First-principles data

With HSE06@PBE, we obtain for a neutral zinc-on-magnesium antisite (site 2 of 2) in ordered Mg₀.₄Zn₀.₆S [Cm] (cell size N_atoms = 30) a calculated widest DOS gap near the Fermi level EF of 3.520 eV and a calculated energy separation between the highest filled and lowest empty states of 3.520 eV.

Calculations on ZrSnS2Se2 [P3m1] with rev-vdW-DF2 yield a calculated widest DOS gap near the Fermi level EF of 0.432 eV and a calculated energy separation between the highest filled and lowest empty states of 0.432 eV.